Calculated properties

Task: estimate the r²SCAN result for W at the coincidence interface of Rh(111) with TiN(001) (one solute atom per 1.00 nm², matched at 16:11 surface cells, rotated by 4.3°, TiN strained by 2.4% and -0.8%) (remark: not checked against measurements; an idealized interface, with no sites tried inside the TiN).
Answer: segregation energy from a substitutional site in bulk Rh (negative if bound) (most stable site) -0.13 eV

Q: What does r²SCAN give for Pd at the coincidence interface of Rh(111) with O-terminated α-quartz SiO2(0001) (substituting on the most open Rh site, one solute atom per 0.81 nm², matched at 13:4 surface cells, rotated by 13.9°, SiO2 strained by -1.5% and -1.5%) (remark: not checked against measurements; an idealized interface, with no sites tried inside the SiO2)?
A: The segregation energy from a substitutional site in bulk Rh (negative if bound) is -0.53 eV.

Task: estimate the r²SCAN result for Rh (fcc) sigma-3 (111)[1-10] symmetric tilt grain boundary containing Zr (A = 0.75 nm² per solute) (remark: this method missed its lab check).
Answer: segregation energy from a substitutional site in bulk Rh (negative if bound) (most stable site) -0.10 eV